Calculated properties

formula; case; method; remark; Arrhenius activation energy of molecular desorption at 250 °C [eV]; log10 of the molecular desorption rate constant in s⁻¹ at 150 °C; log10 of the molecular desorption rate constant in s⁻¹ at 250 °C; log10 of the molecular desorption rate constant in s⁻¹ at 350 °C; log10 of the molecular desorption rate constant in s⁻¹ at 450 °C
methylated a-SiO2 representing SiOCH, with surface densities of 2.8 nm⁻² for Si-CH3 and 1.4 nm⁻² for OH; pyridine adsorbed, lateral cell area: 1.45 nm²; transition-state theory on ωB97M-V//r²SCAN+rVV10; "not checked against measurements; one patch of a glass that a learned potential made; the slab may have a lower form"; 0.72; 8.0; 9.6; 10.7; 11.5
β-Si3N4(0001) slab carrying 6.0 OH and 6.0 NH surface groups per nm²; acetic acid adsorbed, lateral cell area: 1.50 nm²; transition-state theory on optB88-vdW//r²SCAN+rVV10; "not checked against measurements; the slab has a lower form"; 0.73; 8.0; 9.6; 10.8; 11.5